formula & case & method & remark & excess energy over a mechanical mixture of 0.625 perovskite CaTiO3 and 0.375 perovskite CaHfO3 [meV per formula unit] \\
\hline
perovskite CaTiO3:Hf (3 Hf_Ti per 8 f.u.) & one quasi-random cell, stress-free & DFT-LDA & not checked against measurements & 69.4 \\